amorphous gallium-zinc oxide (5:1 Ga:Zn), O atom (of a hydroxyl; neighbours Ga at 1.89 Å (which has 4 O), Ga at 1.92 Å (4 O); H at 0.972 Å; 0.97 Å from the defect) at interstitial H (charge +1; as a hydroxyl; nearest metals Ga at 2.4 Å, Ga at 2.5 Å, Ga at 2.9 Å, Ga at 3.1 Å and Zn at 3.3 Å), 1 eV broadening applied, energy calibrant: measured ZnO peak by r²SCAN with a full core hole (remark: such values missed their lab check; a learned potential made the glass) -> oxygen K-edge photoabsorption onset (defined by σ reaching 0.25 Mb) 534.61 eV, O K-edge XAS intensity-weighted average energy (IWAE, 528–548 eV) 539.66 eV, O K-edge XAS peak position (1st of 3 peaks) 536.5 eV, energy of the 2nd of 3 maxima in the oxygen K-edge X-ray absorption spectrum 538.9 eV, O K-edge XANES peak position (peak 3 of 3) 545.9 eV
amorphous gallium-zinc oxide (1:1 Ga:Zn), O atom (neighbours Ga at 1.81 Å (which has 4 O), Ga at 1.92 Å (5 O), Zn at 1.94 Å (4 O)), defect-free, melt-quenched sample 3, broadened by 1 eV, energy scale aligned to the experimental peak of ZnO by r²SCAN with a full core hole (remark: such values missed their lab check; a learned potential made the glass) -> oxygen K-edge photoabsorption onset (defined by σ reaching 0.25 Mb) 532.32 eV, O K-edge XAS intensity-weighted average energy (IWAE, 528–548 eV) 538.76 eV, O K-edge XAS peak position (1st of 3 peaks) 534.9 eV, energy of the 2nd of 3 maxima in the oxygen K-edge X-ray absorption spectrum 536.7 eV, O K-edge XANES peak position (peak 3 of 3) 539.1 eV
amorphous In-Zn oxide (In:Zn = 2:1), O atom (neighbours Zn at 2.00 Å (which has 4 O), Zn at 2.01 Å (4 O), In at 2.15 Å (6 O), Zn at 2.20 Å (5 O)), defect-free, quenched sample 2, 1 eV broadening, energy scale calibrated to ZnO's measured peak by r²SCAN with a full core hole (remark: such values missed their lab check; a learned potential made the glass) -> oxygen K-edge photoabsorption onset (defined by σ reaching 0.25 Mb) 531.74 eV, O K-edge XAS intensity-weighted average energy (IWAE, 528–548 eV) 538.26 eV, O K-edge XAS peak position (1st of 4 peaks) 533.8 eV, energy of the 2nd of 4 maxima in the oxygen K-edge X-ray absorption spectrum 537.8 eV, O K-edge XANES peak position (peak 3 of 4) 541.2 eV, O K-edge XANES peak energy (peak 4 of 4) 546.3 eV
amorphous indium-gallium oxide (1:2 In:Ga), O atom (neighbours Ga at 1.84 Å (which has 4 O), Ga at 1.92 Å (5 O), Ga at 1.98 Å (6 O)), defect-free, melt-quenched sample 4, broadened by 1 eV, energy scale aligned to the experimental peak of ZnO by r²SCAN with a full core hole (remark: such values missed their lab check; a learned potential made the glass) -> oxygen K-edge photoabsorption onset (defined by σ reaching 0.25 Mb) 532.80 eV, O K-edge XAS intensity-weighted average energy (IWAE, 528–548 eV) 538.92 eV, O K-edge XAS peak position (1st of 3 peaks) 534.6 eV, energy of the 2nd of 3 maxima in the oxygen K-edge X-ray absorption spectrum 539.9 eV, O K-edge XANES peak position (peak 3 of 3) 545.1 eV
amorphous 1:4:1 indium-gallium-zinc oxide, O atom (neighbours Ga at 1.83 Å (which has 4 O), Ga at 1.89 Å (4 O), In at 2.20 Å (5 O)), defect-free, melt-quenched sample 3, broadened by 1 eV, energy scale aligned to the experimental peak of ZnO by r²SCAN with half a core hole (remark: such values missed their lab check; a learned potential made the glass) -> oxygen K-edge photoabsorption onset (defined by σ reaching 0.25 Mb) 532.63 eV, O K-edge XAS intensity-weighted average energy (IWAE, 528–548 eV) 538.85 eV, O K-edge XAS peak position (1st of 5 peaks) 534.3 eV, energy of the 2nd of 5 maxima in the oxygen K-edge X-ray absorption spectrum 536.5 eV, O K-edge XANES peak position (peak 3 of 5) 539.6 eV, O K-edge XANES peak energy (peak 4 of 5) 542.6 eV
amorphous gallium-zinc oxide (1:5 Ga:Zn), O atom (neighbours Zn at 1.89 Å (which has 4 O), Zn at 1.96 Å (4 O), Zn at 1.99 Å (4 O), Zn at 2.00 Å (4 O)), defect-free, melt-quenched sample 1, broadened by 1 eV, energy scale aligned to the experimental peak of ZnO by r²SCAN with half a core hole (remark: such values missed their lab check; a learned potential made the glass) -> oxygen K-edge photoabsorption onset (defined by σ reaching 0.25 Mb) 532.34 eV, O K-edge XAS intensity-weighted average energy (IWAE, 528–548 eV) 538.91 eV, O K-edge XAS peak position (1st of 2 peaks) 535.3 eV, energy of the 2nd of 2 maxima in the oxygen K-edge X-ray absorption spectrum 543.4 eV
amorphous In-Zn oxide (In:Zn = 1:3), O atom (neighbours Zn at 1.95 Å (which has 4 O), Zn at 1.96 Å (4 O), In at 2.10 Å (5 O), Zn at 2.14 Å (4 O)), defect-free, quenched sample 6, 1 eV broadening, energy scale calibrated to ZnO's measured peak by r²SCAN with half a core hole (remark: such values missed their lab check; a learned potential made the glass) -> oxygen K-edge photoabsorption onset (defined by σ reaching 0.25 Mb) 531.53 eV, O K-edge XAS intensity-weighted average energy (IWAE, 528–548 eV) 538.68 eV, O K-edge XAS peak position (1st of 2 peaks) 536.7 eV, energy of the 2nd of 2 maxima in the oxygen K-edge X-ray absorption spectrum 539.4 eV
amorphous In-Ga oxide (In:Ga = 1:5), O atom (of a hydroxyl; neighbours Ga at 1.96 Å (which has 5 O), In at 2.15 Å (6 O); H at 0.995 Å; 1.0 Å from the defect) at interstitial H (charge +1; as a hydroxyl; nearest metals Ga at 2.4 Å, Ga at 2.5 Å, In at 2.5 Å, Ga at 2.8 Å and Ga at 2.9 Å), 1 eV broadening, energy scale calibrated to ZnO's measured peak by LAK with a full core hole on r²SCAN geometries (remark: such values missed their lab check; a learned potential made the glass) -> oxygen K-edge photoabsorption onset (defined by σ reaching 0.25 Mb) 533.94 eV, O K-edge XAS intensity-weighted average energy (IWAE, 528–548 eV) 539.77 eV, O K-edge XAS peak position (1st of 4 peaks) 535.3 eV, energy of the 2nd of 4 maxima in the oxygen K-edge X-ray absorption spectrum 538.6 eV, O K-edge XANES peak position (peak 3 of 4) 540.5 eV, O K-edge XANES peak energy (peak 4 of 4) 543.9 eV
amorphous indium-gallium oxide (2:1 In:Ga), O atom (neighbours In at 2.02 Å (which has 5 O), In at 2.05 Å (5 O), In at 2.19 Å (6 O); 2.14 Å from the defect) at an O vacancy (charge +2; the missing O was bonded to 4 In; nearest metals In at 2.3 Å, In at 2.3 Å, In at 2.5 Å, In at 2.7 Å and Ga at 3.8 Å), 1 eV broadening applied, energy calibrant: measured ZnO peak by r²SCAN with a full core hole (remark: such values missed their lab check; a learned potential made the glass) -> oxygen K-edge photoabsorption onset (defined by σ reaching 0.25 Mb) 531.31 eV, O K-edge XAS intensity-weighted average energy (IWAE, 528–548 eV) 538.43 eV, O K-edge XAS peak position (1st of 3 peaks) 533.2 eV, energy of the 2nd of 3 maxima in the oxygen K-edge X-ray absorption spectrum 538.6 eV, O K-edge XANES peak position (peak 3 of 3) 541.6 eV
amorphous 2:3:1 indium-gallium-zinc oxide, O atom (neighbours Ga at 1.89 Å (which has 4 O), Zn at 2.02 Å (4 O), Zn at 2.04 Å (4 O), In at 2.13 Å (5 O); 2.64 Å from the defect) at an O vacancy (charge +2; the missing O was bonded to 2 In and 2 Ga; nearest metals Ga at 2.2 Å, In at 2.4 Å, In at 2.5 Å, Ga at 3.0 Å and Ga at 3.3 Å), 1 eV broadening applied, energy calibrant: measured ZnO peak by LAK with a full core hole on r²SCAN geometries (remark: such values missed their lab check; a learned potential made the glass) -> oxygen K-edge photoabsorption onset (defined by σ reaching 0.25 Mb) 532.47 eV, O K-edge XAS intensity-weighted average energy (IWAE, 528–548 eV) 538.43 eV, O K-edge XAS peak position (1st of 2 peaks) 535.9 eV, energy of the 2nd of 2 maxima in the oxygen K-edge X-ray absorption spectrum 544.0 eV